Simulation summary

Compound  Symmetry  Case  Method  Remark  Result
Pd3Te4  I41/amd  Ni substituting for Pd (4-fold site), 1 in 12  r²SCAN  -  substitution energy E_sub 0.42 eV
Zr4Cu3  I4/mmm  (101) surface, 12.7 Å film  PBEsol  -  DOS within ~0.2 eV of E_F 0.828 states/eV per atom
tetragonal Fe₃Co₂Ni₃  P4mm  (110) facet, 5.2 Å thick  GAM  -  DOS within ~0.2 eV of E_F 1.212 states/eV per atom; spin polarization near E_F -68.54 %; max. atomic spin moment m_s 3.120 μ_B
KCdFBr2  P21/m  -  HSE06  -  theoretical electronic band gap 4.47 eV
monoclinic FeCo₆Al₅  C2/m  -  PBEsol  -  DOS within ~0.4 eV of E_F 0.503 states/eV per atom; spin polarization near E_F 14.75 %; max. atomic spin moment m_s 2.746 μ_B
monoclinic SnSi₁₁  Pm  As-on-Si substitution (site 6 of 11), 1 out of 22  LDA  doubtful: it includes the strain energy of another functional's geometry  substitution energy E_sub 0.27 eV
monoclinic CuIrS₂  P2₁/m  -  PBEsol  -  mean atomic volume 17.9 Å3/atom
orthorhombic PdCu₃Ag₅  Imm2  -  r²SCAN+rVV10  -  DOS within ~0.4 eV of E_F 0.259 states/eV per atom
tetragonal AuAg₂In  I4̄m2  Cd-on-In substitution, 1 out of 8  PBEsol  -  substitution energy E_sub -0.03 eV
chalcopyrite cadmium tin diarsenide  -  Co-on-Cd substitution, 1 out of 8  r²SCAN  -  unit cell dimension a 6.099 Å; length of lattice vector c 11.89 Å; average distance from the dopant site to its 4 nearest neighbors 2.276 Å; ΔV/V (per-atom volumes) -2.633 %
trigonal TiCrN₂  P3̄m1  In-on-Cr substitution (site 2 of 2), 1 out of 12  OFR2  not the ground state  DOS within ~0.4 eV of E_F 0.328 states/eV per atom; spin polarization near E_F 3.88 %; net spin magnetisation per cell 28.97 μ_B; max. atomic spin moment m_s 2.814 μ_B
orthorhombic VIr₅  Cmmm  (010) facet, 11.4 Å thick  PBEsol  -  theoretical electronic band gap 0.00 eV